Formula & Space group & System & Method & Result \\
\hline
GaAlP2 & R3m & on the lattice of GaAlAs2 & DFT (PBE) & average nearest-neighbor distance 2.483 Å; average P-site bond length (4 nearest neighbors) 2.486 Å \\
zincblende InAs & F-43m & [001], [110] shear strain component = +6.75% & DFT (PBEsol) & average nearest-neighbor distance 2.613 Å; minimum first-shell distance around In 2.613 Å; maximum distance from In to its first-shell neighbors 2.668 Å \\
YVB4 & Pmmm & in the YNbB4 lattice & DFT (PBEsol) & average nearest-neighbor distance 2.008 Å; average V-site bond length (12 nearest neighbors) 2.493 Å \\
CoPtNi3Al3 & Pm & [001], [010] shear strain component = +6.75% & DFT (PBEsol) & average nearest-neighbor distance 2.399 Å; minimum first-shell distance around Pt 2.549 Å; maximum distance from Pt to its first-shell neighbors 2.771 Å \\
In2Ga2N3As & Pmm2 & +1.5% biaxial strain in the (100) plane, other dimensions held & DFT (PBEsol) & average nearest-neighbor distance 2.133 Å; minimum first-shell distance around N 2.060 Å; maximum distance from N to its first-shell neighbors 2.197 Å \\
TiTaSiGe & Pmmm & -3% biaxial strain in the (010) plane, other dimensions held & DFT (PBE) & average nearest-neighbor distance 2.521 Å; minimum first-shell distance around Si 2.506 Å; maximum distance from Si to its first-shell neighbors 2.996 Å \\
LiInS2 & I-42d & in the LiInSe2 lattice & DFT (r2SCAN) & average nearest-neighbor distance 2.552 Å; average S-site bond length (4 nearest neighbors) 2.576 Å \\
TaV3C4 & P-6m2 & in the TaNb3C4 lattice & DFT (PBE) & average nearest-neighbor distance 2.114 Å; average V-site bond length (5 nearest neighbors) 2.161 Å \\
MoPt2 & Immm & [001], [010] shear strain component = +3% & DFT (PBEsol) & average nearest-neighbor distance 2.708 Å; minimum first-shell distance around Mo 2.722 Å; maximum distance from Mo to its first-shell neighbors 2.781 Å \\
GdYPt2Sn2 & R3m & in the GdYPt2Bi2 lattice & DFT (PBEsol) & average nearest-neighbor distance 2.873 Å; average Sn-site bond length (4 nearest neighbors) 2.887 Å \\
MnTe & P6_3/mmc & [11-20], [0001] shear strain component = +6.75% & DFT (PBEsol) & average nearest-neighbor distance 2.710 Å; minimum first-shell distance around Mn 2.710 Å; maximum distance from Mn to its first-shell neighbors 3.122 Å \\
InAlAsBi & R3m & in the InAlAsSb lattice & DFT (PBE) & average nearest-neighbor distance 2.570 Å; average Bi-site bond length (4 nearest neighbors) 2.755 Å \\
NbMoSe2Te2 & - & nanosheet, under an in-plane biaxial strain of -1.5% & DFT (PBEsol) & average nearest-neighbor distance 2.616 Å; thickness d from the bottommost to the topmost atom 3.986 Å; minimum first-shell distance around Se 2.522 Å; maximum distance from Se to its first-shell neighbors 2.639 Å \\
ZnZrN2 & Ima2 & in the SnZrN2 lattice & DFT (PBEsol) & average nearest-neighbor distance 1.948 Å; average Zn-site bond length (3 nearest neighbors) 1.974 Å \\
tetragonal AgO & - & +3% biaxial strain in (100), no Poisson relaxation & DFT (PBEsol) & average nearest-neighbor distance 2.049 Å; minimum first-shell distance around O 2.029 Å; maximum distance from O to its first-shell neighbors 2.106 Å \\
Co2MnSb & Fm-3m & in the Co2MnGa lattice & DFT (PBEsol) & average nearest-neighbor distance 2.439 Å; average Sb-site bond length (8 nearest neighbors) 2.439 Å \\
VSe2 & - & nanosheet, in the VS2 lattice & DFT (PBEsol) & average nearest-neighbor distance 2.441 Å; thickness d from the bottommost to the topmost atom 3.284 Å; average Se-site bond length (3 nearest neighbors) 2.441 Å \\
HfSnSe4 & - & nanosheet & DFT (PBEsol) & average nearest-neighbor distance 2.671 Å; thickness d from the bottommost to the topmost atom 3.177 Å; lattice parameter along the a axis 3.691 Å; lattice parameter b 6.668 Å; average Hf-site bond length (6 nearest neighbors) 2.664 Å \\
ZrTiCl8 & P2 & +1.5% biaxial strain in the (001) plane, other dimensions held & r2SCAN+D3(BJ) & average nearest-neighbor distance 2.327 Å; minimum first-shell distance around Ti 2.181 Å; maximum distance from Ti to its first-shell neighbors 2.574 Å \\
Sn4S3Se5 & Cm & +2% biaxial strain in (100), no Poisson relaxation & PBE+D3(BJ) & average nearest-neighbor distance 2.669 Å; minimum first-shell distance around Sn 2.611 Å; maximum distance from Sn to its first-shell neighbors 2.750 Å \\
Ni3Sb2PBr & C2 & uniaxially strained by +2.25% along [100], zero transverse strain & DFT (PBEsol) & average nearest-neighbor distance 2.328 Å; minimum first-shell distance around Br 2.349 Å; maximum distance from Br to its first-shell neighbors 2.418 Å \\
TiAgAl & P3m1 & in the TiCuAl lattice & DFT (PBE) & average nearest-neighbor distance 2.717 Å; average Ag-site bond length (12 nearest neighbors) 2.779 Å \\
CsBr & Pm-3m & in the CsCl lattice & DFT (PBEsol) & average nearest-neighbor distance 3.521 Å; average Br-site bond length (8 nearest neighbors) 3.521 Å \\
Mn3Sn & I4/mmm & +3.6% biaxial strain in (001), no Poisson relaxation & DFT (PBEsol) & average nearest-neighbor distance 2.710 Å; minimum first-shell distance around Sn 2.710 Å; maximum distance from Sn to its first-shell neighbors 2.830 Å \\
Ga4AsPSb2 & P-4m2 & [110], [001] shear strain component = +3.38% & DFT (PBE) & average nearest-neighbor distance 2.519 Å; minimum first-shell distance around P 2.453 Å; maximum distance from P to its first-shell neighbors 2.477 Å \\
WReO6 & - & nanosheet & DFT (PBEsol) & average nearest-neighbor distance 1.810 Å; thickness d from the bottommost to the topmost atom 6.274 Å; lattice parameter along the a axis 3.744 Å; lattice parameter b 3.766 Å; average Re-site bond length (5 nearest neighbors) 1.866 Å \\
Ti4AlN5 & R-3m & in the Sc4AlN5 lattice & DFT (PBE) & average nearest-neighbor distance 2.190 Å; average Ti-site bond length (6 nearest neighbors) 2.230 Å \\
HfTa2Nb2C5 & Cm & +1.6% biaxial strain in the (001) plane, other dimensions held & DFT (PBEsol) & average nearest-neighbor distance 2.235 Å; minimum first-shell distance around Nb 2.228 Å; maximum distance from Nb to its first-shell neighbors 2.294 Å \\
VZrCN & P3m1 & in the VNbCN lattice & DFT (PBEsol) & average nearest-neighbor distance 2.105 Å; average Zr-site bond length (6 nearest neighbors) 2.253 Å \\
MoS2 & P-3m1 & in the MoSe2 lattice & rev-vdW-DF2 & average nearest-neighbor distance 2.444 Å; average S-site bond length (3 nearest neighbors) 2.444 Å \\
orthorhombic Ba2In2O5 & - & uniaxially strained by +2% along [100], zero transverse strain & DFT (PBEsol) & average nearest-neighbor distance 2.222 Å; minimum first-shell distance around In 2.060 Å; maximum distance from In to its first-shell neighbors 2.349 Å \\
Na5Sb5P6H2 & Cm & [100], [010] shear strain component = +4.5% & DFT (PBE) & average nearest-neighbor distance 2.476 Å; minimum first-shell distance around Na 2.374 Å; maximum distance from Na to its first-shell neighbors 3.811 Å \\